r2SCAN ΔSCF on r2SCAN+rVV10 geometries run on (101) face of alpha-cristobalite SiO₂ carrying 4.9 hydroxyls per square nanometre as single silanols, C atom (in C10H16, which has no bond to the surface; bonded to H and 3 C) of reacted Sr(C5Me5)2 (split into C10H15Sr (on O) and C10H16 (with H from the slab, with no bond to the surface)), coverage 0.61 per nm² (remark: not checked against measurements; other products may be lower) finished: core-level C 1s binding-energy shift (relative to C bonded to 3 C and Sr in gaseous Sr(C5Me5)2) = 1.25 eV, initial-state part of the C 1s shift (relative to C bonded to 3 C and Sr in gaseous Sr(C5Me5)2) = 1.21 eV, final-state (screening) part of the C 1s shift (relative to C bonded to 3 C and Sr in gaseous Sr(C5Me5)2) = 0.04 eV